First-principles data

Formula & Space group & Method & Remark & Result \\
\hline
BaZn12 & I4/mmm & DFT-r2SCAN & - & mean net atomic charge of Ba from Bader analysis 1.09 e; mean net atomic charge of Zn from Bader analysis -0.09 e \\
Rb2NaLiTe2 & Ibam & r2SCAN+rVV10 & - & mean net atomic charge of Rb from Bader analysis 0.76 e; mean net atomic charge of Na from Bader analysis 0.81 e; mean net atomic charge of Li from Bader analysis 0.88 e; mean net atomic charge of Te from Bader analysis -1.60 e \\
Ti2AuC & Cmcm & DFT-r2SCAN & - & first-neighbor distance r(Ti–C) 2.09 Å; nearest-neighbour Au–Au distance 2.72 Å \\
C4H10N14O3 & P-1 & r2SCAN+rVV10 shifted to the HSE06 gap & - & long-wavelength refractive index 1.79; high-frequency dielectric constant ε∞ 3.20; optical constant n at 589 nm 1.83; birefringence Δn at long wavelengths 0.349; Δn at 589 nm 0.389; Vd 22 \\
Ca3Sc2Bi4 & C2/m & r2SCAN+rVV10 & - & first-neighbor distance r(Sc–Bi) 2.91 Å; first-neighbor distance r(Ca–Bi) 3.15 Å \\
Na8I3Br4 & C2/m & r2SCAN+rVV10 & - & Drude plasma energy ħΩ_p 0.65 eV; root mean square (RMS) electron velocity on the Fermi surface 2.58 ×10⁵ m/s; λ × ρ0 338 ×10⁻¹⁶ Ω m²; minimum plasma energy ħω_p 0.53 eV; ωp,max 0.76 eV; figure of merit ρλ along the optimal transport axis 245 ×10⁻¹⁶ Ω m² \\
La2ScAu3Al4 & P-4m2 & DFT-r2SCAN & - & imaginary part of the dielectric constant due to interband transitions at 0.5 eV 57; imaginary part of the dielectric constant due to interband transitions at 0.75 eV 32; imaginary part of the dielectric constant due to interband transitions at 1 eV 31; imaginary part of the dielectric constant due to interband transitions at 1.25 eV 32; imaginary part of the dielectric constant due to interband transitions at 1.5 eV 22; imaginary part of the dielectric constant due to interband transitions at 2 eV 16 \\
WMoB2 & Pmc21 & DFT-r2SCAN & - & imaginary part of the dielectric constant due to interband transitions at 0.5 eV 95; imaginary part of the dielectric constant due to interband transitions at 0.75 eV 68; imaginary part of the dielectric constant due to interband transitions at 1 eV 48; imaginary part of the dielectric constant due to interband transitions at 1.25 eV 32; imaginary part of the dielectric constant due to interband transitions at 1.5 eV 28; imaginary part of the dielectric constant due to interband transitions at 2 eV 23 \\
SrCm2F8 & C2/m & r2SCAN shifted to the HSE06 gap & - & n (λ = 589 nm, E at 26° to c) 1.58; refractive index n at 13° from [100] (λ = 589 nm) 1.60; index of refraction along b at a wavelength of 589 nm 1.61 \\
MnGaTeO6 & C2/c & DFT-HSE06 & - & calculated bandgap energy 2.20 eV \\
Ti5ZnAl2 & I4/mmm & DFT-r2SCAN & - & Vzz at the Zn nucleus 0.71 ×10²¹ V/m²; asymmetry parameter η of the Zn EFG tensor 0.00; magnitude of the Zn quadrupole coupling constant 2.08 MHz; highest-frequency Zn NQR line 0.624 MHz; Vzz at the Al nucleus -1.88 ×10²¹ V/m²; asymmetry parameter η of the Al EFG tensor 0.00 \\
Ba5Bi2P & C2/c & r2SCAN+rVV10 & - & mean net atomic charge of Ba from Bader analysis 1.15 e; mean net atomic charge of Bi from Bader analysis -1.91 e; mean net atomic charge of P from Bader analysis -1.93 e \\
GdIn3S6 & P21/m & DFT-HSE06 & - & calculated smallest direct gap 2.11 eV \\
Sc2MgIr3 & Cmmm & DFT-r2SCAN & - & imaginary part of the dielectric constant due to interband transitions at 3 eV 7.9; imaginary part of the dielectric constant due to interband transitions at 5 eV 15 \\
Zr6CoBi2 & P-62m & DFT-r2SCAN & - & average atomic basin volume of zirconium from Bader analysis 18.6 Å³; average atomic basin volume of cobalt from Bader analysis 22.5 Å³; average atomic basin volume of bismuth from Bader analysis 32.1 Å³ \\
SrPdS2 & Cmcm & DFT-HSE06 & - & calculated smallest direct gap 1.57 eV; calculated fundamental gap including spin–orbit effects 1.45 eV \\
Mn2Cu2Al3 & Cmmm & DFT-r2SCAN & - & mean atomic volume 13.5 Å³/atom \\
YCoSn3 & I4mm & DFT-r2SCAN & - & elastic tensor component C11 130 GPa; elastic tensor component C12 49.9 GPa; elastic tensor component C13 52.3 GPa; elastic tensor component C33 120 GPa; elastic tensor component C44 4.8 GPa; elastic tensor component C66 33.3 GPa \\
KCeSiS4 & P21 & r2SCAN+rVV10 & - & S 3p electron count per atom (filled states) 4.7; centroid of the occupied S 3p PDOS (E_VBM = 0) -3.28 eV \\
La2Rh3PtSi4 & P-4m2 & DFT-r2SCAN & - & unscreened free-carrier plasma energy ħω_p 3.90 eV; lowest unscreened intraband plasma energy over electric-field directions 1.95 eV; lowest plasmon frequency 16.10 eV; localized surface plasmon resonance quality factor −ε1/ε2 at 633 nm 0.15; solar-weighted absorptance of an optically thick sample 43 %; daylight transmittance of a 10 nm film 37 % \\
SrTa2V2O11 & Cm & DFT-r2SCAN & - & mean net atomic charge of Sr from Bader analysis 1.70 e; mean net atomic charge of Ta from Bader analysis 3.10 e; mean net atomic charge of V from Bader analysis 2.28 e; mean net atomic charge of O from Bader analysis -1.13 e \\
Ba2Co2Ge2N & P-1 & DFT-r2SCAN & metallic, and in good metals electrons carry most of the heat & bulk modulus divided by modulus of rigidity 1.93; longitudinal elastic wave velocity (vl) 3.82 km/s; shear wave velocity 2.11 km/s; vm 2.36 km/s; TD 252 K; amorphous limit of the lattice thermal conductivity 0.58 W m-1 K-1 \\
BaPuPt2As2 & P-3m1 & DFT-r2SCAN & - & mean atomic volume 23.4 Å³/atom \\
Ba2NiPd3Sn4 & P-4m2 & DFT-r2SCAN & - & calculated bandgap energy 0.00 eV \\
BeSb2O6 & P42/mnm & DFT-r2SCAN & - & energy above the convex hull 22 meV atom⁻¹; cohesive energy per atom 4.62 eV atom⁻¹; density 6.27 g cm⁻³; heat of formation with spin-orbit effects included -1.732 eV atom⁻¹ \\
W2Mn4Al3C3 & C2/c & DFT-r2SCAN & - & first-neighbor distance r(W–C) 2.01 Å; first-neighbor distance r(Mn–C) 2.02 Å; first-neighbor distance r(Mn–Al) 2.73 Å \\
MgV2Rh3 & P4/mmm & DFT-r2SCAN & - & elastic tensor component C11 332 GPa; elastic tensor component C12 72.5 GPa; elastic tensor component C13 138 GPa; elastic tensor component C33 226 GPa; elastic tensor component C44 97.1 GPa; elastic tensor component C66 64.4 GPa \\
PtAl4B & I41/amd & DFT-r2SCAN & - & CIE 1976 lightness 70; CIELAB a* -3; b* value -6; C* value in CIELAB color space 6 \\
CaLaMg2In2 & P-3m1 & DFT-r2SCAN & - & wavelength of the dip in reflectivity 650 nm; reflectance at the dip minimum 49 % \\
Zr8Mn & I4/mmm & DFT-r2SCAN & - & real part of the dielectric constant at a wavelength of 633 nm -5.4; Im(ε) at 633 nm 20 \\
FeSnF4 & P21/c & r2SCAN+U & - & hole effective mass mh* at 5° from [100] 4.7 m_0; hole effective mass along b 5.0 m_0; effective hole mass along a direction tilted 5° from the normal to the a–b plane 9.0 m_0 \\
Mn12O7F17 & P1 & DFT-HSE06 & - & calculated smallest direct gap 1.34 eV \\